Computed values

an MFM capacitor at V = 0 (film: Pca21 HfO2 (001), both electrodes: TaN (111) with N termination) (8 cation planes thick, rock-salt TaN strained to fit the film, abrupt single-domain model, polarization counted from cubic fluorite) was studied in PBEsol on r²SCAN+rVV10 geometries (remark: the same calculation in r2SCAN+rVV10 missed its lab check; an electrode reconstructed; includes any change in the interface's bonding), where its change in electron Schottky barrier height on polarization reversal (P away from minus toward the electrode) equals -1.92 eV.
a polar Pca2_1 HfO2(001) slab between the (111) faces of two gold electrodes shorted together (8 cation planes thick, fcc Au strained to fit the film, abrupt single-domain model, polarization counted from cubic fluorite) was studied in TASK on r²SCAN+rVV10 geometries (remark: the same calculation in r2SCAN+rVV10 missed its lab check; an electrode reconstructed; includes any change in the interface's bonding), where its change in electron Schottky barrier height on polarization reversal (P away from minus toward the electrode) equals -0.15 eV.
Within PBEsol on r²SCAN+rVV10 geometries, a tetragonal P4mm PbTiO3(001) ferroelectric capacitor with Cr(001) electrodes under short-circuit boundary conditions (16 cation planes thick, ending in TiO2 below and PbO above, bcc Cr strained to fit the film, abrupt single-domain model, at the top electrode) (remark: the same calculation in r2SCAN+rVV10 missed its lab check; carriers spilled into the film in r2SCAN+rVV10, so barriers and fields reflect a pinned band edge, not the interface; sensitive to the k-mesh; includes any change in the interface's bonding) is found to have a change in electron Schottky barrier height on polarization reversal (P away from minus toward the electrode) of 0.02 eV.
Within TASK on r²SCAN+rVV10 geometries, a shorted capacitor of polar (Pca21) Hf0.5Zr0.5O2 (001) between W(110) electrodes (8 cation planes thick, ordered alloy, bcc W strained to fit the film, abrupt single-domain model, polarization counted from cubic fluorite, with Nb in place of the metal of the electrode's first plane at its top interface, at the top electrode) (remark: the same calculation in r2SCAN+rVV10 missed its lab check; includes any change in the interface's bonding) is found to have a change in electron Schottky barrier height on polarization reversal (P away from minus toward the electrode) of 0.00 eV.
a polar Pca2_1 ZrO2(111) slab between the (0001) faces of two ruthenium electrodes shorted together (6 cation planes thick, hcp Ru strained to fit the film, abrupt single-domain model, polarization counted from cubic fluorite, with 1/2 O added and 1/2 H added for each outermost cation at its top interface, at the bottom electrode) was studied in r²SCAN+rVV10 (remark: this method missed its lab check; includes any change in the interface's bonding), where its change in electron Schottky barrier height on polarization reversal (P away from minus toward the electrode) equals -0.20 eV and its effective screening length λ_eff equals -0.024 angstrom.
an MFM capacitor at V = 0 (film: Pca21 ZrO2 (001), both electrodes: TiN (111) with Ti termination) (8 cation planes thick, rock-salt TiN strained to fit the film, abrupt single-domain model, polarization counted from cubic fluorite, with 1/2 O removed and 1/2 N added for each outermost cation at its top interface, at the top electrode) was studied in PBEsol with a finer k-mesh on r²SCAN+rVV10 geometries (remark: the same calculation in r2SCAN+rVV10 missed its lab check; a band edge is near the Fermi level in r2SCAN+rVV10, so carriers may spill into the film; electrons in the film probably pin an interface's barrier; includes any change in the interface's bonding), where its change in electron Schottky barrier height on polarization reversal (P away from minus toward the electrode) equals 0.63 eV.
a shorted capacitor of polar (Pca21) Hf0.5Zr0.5O2 (001) between Ta-ended TaN(111) electrodes (8 cation planes thick, ordered alloy, rock-salt TaN strained to fit the film, abrupt single-domain model, polarization counted from cubic fluorite, with 1 O added for each outermost cation at its top interface, at the top electrode) was studied in spin-polarized r²SCAN+rVV10 on geometries relaxed without spin (remark: the same calculation in r2SCAN+rVV10 missed its lab check; an electrode reconstructed; includes any change in the interface's bonding), where its change in electron Schottky barrier height on polarization reversal (P away from minus toward the electrode) equals 0.19 eV.
a shorted thin-film capacitor of wurtzite-structured Al0.67Sc0.33N(0001) with Ti-terminated TiN(111) as top and bottom electrodes (8 cation planes thick, ordered alloy with zigzag chains of the rarer cation, rock-salt TiN strained to fit the film, abrupt single-domain model, with Nb in place of the metal of the electrode's first plane at its top interface, at the top electrode) was studied in LDA on r²SCAN+rVV10 geometries (remark: the same calculation in r2SCAN+rVV10 missed its lab check; the electrode is strained by up to 5.6%; includes any change in the interface's bonding), where its change in electron Schottky barrier height on polarization reversal (P away from minus toward the electrode) equals -0.83 eV.
a (001)-oriented ferroelectric PbZr0.5Ti0.5O3 film (P4mm) sandwiched between short-circuited rhodium-terminated RhAl(001) electrodes (16 cation planes thick, ending in (Zr,Ti)O2 below and PbO above, ordered alloy, CsCl-type RhAl strained to fit the film, abrupt single-domain model, at the bottom electrode) was studied in LDA on r²SCAN+rVV10 geometries (remark: the same calculation in r2SCAN+rVV10 missed its lab check; the electrode is strained by up to 5.2%; a band edge is near the Fermi level in r2SCAN+rVV10, so carriers may spill into the film; includes any change in the interface's bonding), where its change in electron Schottky barrier height on polarization reversal (P away from minus toward the electrode) equals 1.38 eV.
an MFM capacitor at V = 0 (film: Pca21 Hf0.5Zr0.5O2 (001), both electrodes: TiN (111) with N termination) (8 cation planes thick, ordered alloy, rock-salt TiN strained to fit the film, abrupt single-domain model, polarization counted from cubic fluorite, with 1 O added for each outermost cation at its top interface, at the bottom electrode) was studied in spin-polarized r²SCAN+rVV10 on geometries relaxed without spin (remark: the same calculation in r2SCAN+rVV10 missed its lab check; an electrode reconstructed; sensitive to spin; includes any change in the interface's bonding), where its change in electron Schottky barrier height on polarization reversal (P away from minus toward the electrode) equals -2.25 eV.
Within r²SCAN+rVV10, a shorted capacitor of polar (Pca21) ZrO2 (001) between Re(0001) electrodes (8 cation planes thick, hcp Re strained to fit the film, abrupt single-domain model, polarization counted from cubic fluorite) (remark: this method missed its lab check; the electrode is strained by up to 6.0%; includes any change in the interface's bonding) is found to have a change in electron Schottky barrier height on polarization reversal (P away from minus toward the electrode) of -0.90 eV and an effective screening length λ_eff of -0.062 angstrom.
a polar Pca2_1 Hf0.5Zr0.5O2(111) slab between the (0001) faces of two ruthenium electrodes shorted together (6 cation planes thick, ordered alloy, hcp Ru strained to fit the film, abrupt single-domain model, polarization counted from cubic fluorite, with Nb in place of the metal of the electrode's first plane at its top interface, at the top electrode) was studied in LDA on r²SCAN+rVV10 geometries (remark: the same calculation in r2SCAN+rVV10 missed its lab check; includes any change in the interface's bonding), where its change in electron Schottky barrier height on polarization reversal (P away from minus toward the electrode) equals -0.22 eV.
Within PBEsol with a finer k-mesh on r²SCAN+rVV10 geometries, an MFM capacitor at V = 0 (film: Pca21 Hf0.5Zr0.5O2 (001), both electrodes: TiB2 (0001) with Ti termination) (8 cation planes thick, ordered alloy, AlB2-type TiB2 strained to fit the film, abrupt single-domain model, polarization counted from cubic fluorite) (remark: the same calculation in r2SCAN+rVV10 missed its lab check; a band edge is near the Fermi level in r2SCAN+rVV10, so carriers may spill into the film; electrons in the film probably pin an interface's barrier; includes any change in the interface's bonding) is found to have a change in electron Schottky barrier height on polarization reversal (P away from minus toward the electrode) of 0.58 eV.
a metal–ferroelectric–metal stack (Pca2_1 Hf0.5Zr0.5O2 (001) film, ZrN (001) electrodes, short-circuited) (8 cation planes thick, ordered alloy, rock-salt ZrN strained to fit the film, abrupt single-domain model, polarization counted from cubic fluorite) was studied in LDA on r²SCAN+rVV10 geometries (remark: the same calculation in r2SCAN+rVV10 missed its lab check; includes any change in the interface's bonding), where its change in electron Schottky barrier height on polarization reversal (P away from minus toward the electrode) equals 0.03 eV.
Within PBEsol on r²SCAN+rVV10 geometries, an MFM capacitor at V = 0 (film: Pca21 HfO2 (001), both electrodes: TiN (111) with Ti termination) (8 cation planes thick, rock-salt TiN strained to fit the film, abrupt single-domain model, polarization counted from cubic fluorite, with 1/2 O added for each outermost cation at its top interface, at the top electrode) (remark: the same calculation in r2SCAN+rVV10 missed its lab check; includes any change in the interface's bonding) is found to have a change in electron Schottky barrier height on polarization reversal (P away from minus toward the electrode) of 0.05 eV.
Within RPBE on r²SCAN+rVV10 geometries, a shorted thin-film capacitor of wurtzite-structured Al0.86Sc0.14N(0001) with N-terminated TaN(111) as top and bottom electrodes (8 cation planes thick, ordered alloy with zigzag chains of the rarer cation, rock-salt TaN strained to fit the film, abrupt single-domain model) (remark: the same calculation in r2SCAN+rVV10 missed its lab check; an electrode reconstructed; includes any change in the interface's bonding) is found to have a change in electron Schottky barrier height on polarization reversal (P away from minus toward the electrode) of 0.08 eV.